Formula, Case, Functional, Remark, "Trap energy E_T − E_V for the +1/0 transition, with respect to the a-Y2O3 valence band [eV]"
interstitial H atom in the vicinity of the a-Y2O3/a-SiO2 interface, "host a-SiO2, depth from interface 1: 3.9 Å, bonded neighbors: 1 O at q = +1, 1 Si at q = -1", TASK, one site in one model; a metastable level in HSE06; the same calculation in HSE06 missed its lab check, 2.87